DFT results

DD-r²SCAN run on monoclinic hafnium oxide, defect pair of copper at an interstitial site and a scandium substitutional on hafnium (Cu_i–Sc_Hf), total spin moment of 1 μB in the -1 charge state and 0 μB in the -2 charge state (remark: one charge is never the lowest (negative U); such barriers missed their lab check, and real ones can be far lower) finished: classical capture barrier from the configuration-coordinate curves (electron capture at charge -1) = 0.01 eV, Marcus capture barrier (electron capture at charge -1) = 0.01 eV